Computed values

Formula, System, Method, Result
TS of the protolysis Al(CH3O)(CH3)2(g) + CH3OH(g) → Al(CH3O)2(CH3)(g) + CH4(g), on the singlet potential energy surface, ωB97X-D3(BJ), r(Al–C) for the bond being broken 2.13 Å; Mayer bond order (MBO) of the Al–C bond being broken 0.67; r(H–O) for the bond being broken 1.19 Å; Mayer bond order (MBO) of the H–O bond being broken 0.46; Al-O distance (forming bond) 1.86 Å; Mayer's bond order for the nascent aluminum-oxygen bond 0.66
reactant complex of the gas-phase ligand exchange Pt(CH3)2(cod) + AlI3 → Pt(CH3)(cod)I + Al(CH3)I2, "singlet; cod: 1,5-cyclooctadiene", ωB97X-D3(BJ), Al–C distance (bond formed in the reaction) 2.73 Å; Mayer bond order of the Al–C bond formed in the reaction 0.19
gas-phase ligand exchange Ir(cod)Cp + Al(CH3)3 → Ir(CH3)(cod) + Al(CH3)2Cp, "cod: 1,5-cyclooctadiene", ωB97X-D3(BJ), "length of the newly formed Al–C bond in the second product 2.26 Å; Al–C Mayer bond order in the second product (new bond) 1.88; q(Al) (Hirshfeld, second product) 0.50 e"
reactant complex of the gas-phase ligand exchange Ru(dmpd)2 + AlCl3 → Ru(dmpd)Cl + Al(dmpd)Cl2, "singlet; dmpd: 2,4-dimethylpentadienyl", ωB97X-D3(BJ), Al–C distance (bond formed in the reaction) 2.59 Å; Mayer bond order of the Al–C bond formed in the reaction 0.19
the product complex of the gas-phase ligand exchange Al(C2H5)(CH3)2 + Zn(C2H5)2 → Al(C2H5)2(CH3) + Zn(C2H5)(CH3), singlet, ωB97X-D3(BJ), scissile Al–C bond distance 2.17 Å; bond order (Mayer) of the Al–C bond broken on going from reactants to products 0.51; scissile Zn–C bond distance 3.71 Å; bond order (Mayer) of the Zn–C bond broken on going from reactants to products 0.00; Al–C distance (bond formed in the reaction) 1.97 Å; Mayer bond order of the Al–C bond formed in the reaction 1.06